1. Al4GaN2P3 in I-4m2, no. 119: rSCAN (remark: doubtful: it includes the strain energy of another functional's geometry) enthalpy of formation -0.80 eV atom⁻¹
2. LaLuO3 in Pnma: r²SCAN+D3(BJ)-ATM enthalpy of formation -3.83 eV atom⁻¹
3. Al3Pd2Y in P6/mmm, no. 191: PET-OMAD-S (machine-learned potential) enthalpy of formation -0.87 eV atom⁻¹
4. BeTlAlSe4 in I-4: GGA-PBEsol enthalpy of formation -0.56 eV atom⁻¹
5. CGe3Si3Ta in Pmm2, no. 25: SCAN enthalpy of formation 0.29 eV atom⁻¹
6. MoN6TiZr4 in P3m1, no. 156: r²SCAN enthalpy of formation -1.62 eV atom⁻¹
7. Al4Pd5Sc in P4/mmm, no. 123: LDA enthalpy of formation -0.92 eV atom⁻¹
8. Ti5HfN6 in P-3m1: r²SCAN enthalpy of formation -1.92 eV atom⁻¹
9. BiNi6Sb in Cmmm, no. 65: MACE-MPA-0 (machine-learned potential) enthalpy of formation 0.01 eV atom⁻¹
10. GeIn4O8Zn in R3m, no. 160: LDA enthalpy of formation -1.60 eV atom⁻¹
11. Ti2VC2Si in P63mc: r²SCAN enthalpy of formation -0.86 eV atom⁻¹
12. CoCuTi2 in Imm2, no. 44: r²SCAN enthalpy of formation -0.07 eV atom⁻¹